compound; space group; functional; result
Hf3ZrNb2N6; P3m1, no. 156; LDA; density of electronic states g(E) within roughly 0.4 eV on either side of the Fermi level 0.343 states/eV per atom
TaW; R-3m, no. 166; MACE-MPA-0 (machine-learned potential); mean atomic volume 17.0 Å³/atom